According to ωB97M-V//PBE0-D3(BJ), the gas-phase reaction Ru(hfac)3 → Ru(hfac)2 + hfac (hfac: hexafluoroacetylacetonato) (remark: not checked against measurements) has a bond dissociation enthalpy at 298 K of 330.4 kJ/mol, a Gibbs energy of reaction at 298 K and 1 bar of 260 kJ/mol, a Gibbs energy of reaction at 500 K and 1 bar of 211 kJ/mol and a Gibbs energy of reaction at 700 K and 1 bar of 162 kJ/mol.
According to PBE0-D3(BJ), the gas-phase reaction InCl(NH2)2 → InCl(NH2) + NH2 (remark: not checked against measurements) has a bond dissociation enthalpy at 298 K of 281.7 kJ/mol and a reaction entropy at 298 K and 1 bar of 164 J/(mol K).
According to ωB97M(2)//PBE0-D3(BJ), the gas-phase reaction ZnCl(dmae) → ZnCl + dmae (dmae: 2-dimethylaminoethoxo) (remark: not checked against measurements) has a bond dissociation enthalpy at 298 K of 425.0 kJ/mol.
According to r2SCAN-D4//PBE0-D3(BJ), the gas-phase reaction W(CO)5(PMe3) → W(CO)5 + PMe3 (remark: this method missed its lab check) has a bond dissociation enthalpy at 298 K of 218.9 kJ/mol.
According to r2SCAN-D4//PBE0-D3(BJ), the gas-phase reaction Se(SiH3)Cl → SeCl + SiH3 has a bond dissociation enthalpy at 298 K of 279.6 kJ/mol.
According to PBE0-D3(BJ), the gas-phase reaction SiCl → Si + Cl has a bond dissociation enthalpy at 298 K of 429.4 kJ/mol and a reaction entropy at 298 K and 1 bar of 95 J/(mol K).
According to ωB97M(2)//PBE0-D3(BJ), the gas-phase reaction InMe2(SH) → InMe2 + SH (remark: not checked against measurements) has a bond dissociation enthalpy at 298 K of 337.1 kJ/mol.
According to ωB97M-V//PBE0-D3(BJ), the gas-phase reaction Fe(dmae)3 → Fe(dmae)2 + dmae (dmae: 2-dimethylaminoethoxo) (remark: not checked against measurements; a ground state's spin is unsure) has a bond dissociation enthalpy at 298 K of 255.1 kJ/mol, a Gibbs energy of reaction at 298 K and 1 bar of 191 kJ/mol, a Gibbs energy of reaction at 500 K and 1 bar of 146 kJ/mol and a Gibbs energy of reaction at 700 K and 1 bar of 101 kJ/mol.
According to CCSD(T)//PBE0-D3(BJ), the gas-phase reaction ZrCl3(NEt2) → ZrCl2(NEt2) + Cl (remark: not checked against measurements) has a bond dissociation enthalpy at 298 K of 484.2 kJ/mol.
At the PBE0-D3(BJ) level, the gas-phase reaction ZrCp(NEtMe)3 → ZrCp(NEtMe)2 + NEtMe (remark: not checked against measurements) shows a bond dissociation enthalpy at 298 K of 326.0 kJ/mol and a reaction entropy at 298 K and 1 bar of 204 J/(mol K).
At the r2SCAN-D4//PBE0-D3(BJ) level, the gas-phase reaction Pt(CO)3(py) → Pt(CO)2(py) + CO (py: pyridine) (remark: not checked against measurements) shows a bond dissociation enthalpy at 298 K of 81.3 kJ/mol.
At the ωB97M-V//PBE0-D3(BJ) level, the gas-phase reaction Mo(C6H6)(CO)3 → Mo(C6H6)(CO)2 + CO (remark: this method missed its lab check) shows a bond dissociation enthalpy at 298 K of 202.0 kJ/mol, a Gibbs energy of reaction at 298 K and 1 bar of 154 kJ/mol, a Gibbs energy of reaction at 500 K and 1 bar of 121 kJ/mol and a Gibbs energy of reaction at 700 K and 1 bar of 87 kJ/mol.
According to CCSD(T)//PBE0-D3(BJ), the gas-phase reaction SeMe(NHMe) → SeMe + NHMe (remark: not checked against measurements) has a bond dissociation enthalpy at 298 K of 220.7 kJ/mol.
At the ωB97M(2)//PBE0-D3(BJ) level, the gas-phase reaction SnH2I2 → SnHI2 + H shows a bond dissociation enthalpy at 298 K of 291.7 kJ/mol.
According to ωB97M-V//PBE0-D3(BJ), the gas-phase reaction ZrCl4(SMe2) → ZrCl4 + Me2S (remark: not checked against measurements) has a bond dissociation enthalpy at 298 K of 74.4 kJ/mol, a Gibbs energy of reaction at 298 K and 1 bar of 29 kJ/mol, a Gibbs energy of reaction at 500 K and 1 bar of -3 kJ/mol and a Gibbs energy of reaction at 700 K and 1 bar of -34 kJ/mol.
At the PBE0-D3(BJ) level, the gas-phase reaction SiH3(CF3) → SiH2(CF3) + H shows a bond dissociation enthalpy at 298 K of 369.7 kJ/mol and a reaction entropy at 298 K and 1 bar of 127 J/(mol K).